SnCdTe₂ (space group I4̄2d), temperature: 300, bands: hse06, doping: 20 by Boltzmann transport at a constant relaxation time (r2SCAN's bands fitted to HSE06's, with spin-orbit coupling) => Seebeck coefficient at 300 K and a hole concentration of 10²⁰ cm⁻³ in the constant relaxation time approximation 188 μV K⁻¹, hole m*_cond at p = 10²⁰ cm⁻³ and 300 K 0.56 m_e, Fermi surface complexity factor at 300 K for a hole concentration of 10²⁰ cm⁻³ 6.1, power factor S²σ at optimal hole doping at 300 K for a relaxation time of 10 fs 22.7 μW/(cm K²), doping-optimized p-type power factor along the most favorable axis at 300 K for a 10 fs scattering time 29.9 μW/(cm K²), p-type power factor anisotropy at 300 K (best-axis peak over worst-axis value at the same doping) 3.6
BiAc₂O₂ (space group Cmce), temperature: 300, bands: hse06, doping: 20 by Boltzmann transport at a constant relaxation time (r2SCAN's bands fitted to HSE06's, with spin-orbit coupling) => Seebeck coefficient at 300 K and a hole concentration of 10²⁰ cm⁻³ in the constant relaxation time approximation 179 μV K⁻¹, hole m*_cond at p = 10²⁰ cm⁻³ and 300 K 0.25 m_e, Fermi surface complexity factor at 300 K for a hole concentration of 10²⁰ cm⁻³ 17.7, power factor S²σ at optimal hole doping at 300 K for a relaxation time of 10 fs 35.9 μW/(cm K²), doping-optimized p-type power factor along the most favorable axis at 300 K for a 10 fs scattering time 60.4 μW/(cm K²), p-type power factor anisotropy at 300 K (best-axis peak over worst-axis value at the same doping) 338.4
HfMoTe2S2 (space group P-3m1), temperature: 300, bands: hse06, doping: 20 by Boltzmann transport at a constant relaxation time (r2SCAN's bands fitted to HSE06's, with spin-orbit coupling) => Seebeck coefficient at 300 K and a hole concentration of 10²⁰ cm⁻³ in the constant relaxation time approximation 116 μV K⁻¹, hole m*_cond at p = 10²⁰ cm⁻³ and 300 K 1.14 m_e, Fermi surface complexity factor at 300 K for a hole concentration of 10²⁰ cm⁻³ 1.4, power factor S²σ at optimal hole doping at 300 K for a relaxation time of 10 fs 4.9 μW/(cm K²), doping-optimized p-type power factor along the most favorable axis at 300 K for a 10 fs scattering time 7.3 μW/(cm K²), p-type power factor anisotropy at 300 K (best-axis peak over worst-axis value at the same doping) 1000
AuCdAgGeTe₄ (space group I4̄), temperature: 300, bands: hse06, doping: 20 by Boltzmann transport at a constant relaxation time (r2SCAN's bands fitted to HSE06's, with spin-orbit coupling) => Seebeck coefficient at 300 K and a hole concentration of 10²⁰ cm⁻³ in the constant relaxation time approximation 80 μV K⁻¹, hole m*_cond at p = 10²⁰ cm⁻³ and 300 K 0.49 m_e, Fermi surface complexity factor at 300 K for a hole concentration of 10²⁰ cm⁻³ 1.4, power factor S²σ at optimal hole doping at 300 K for a relaxation time of 10 fs 3.5 μW/(cm K²), doping-optimized p-type power factor along the most favorable axis at 300 K for a 10 fs scattering time 3.8 μW/(cm K²), p-type power factor anisotropy at 300 K (best-axis peak over worst-axis value at the same doping) 1.2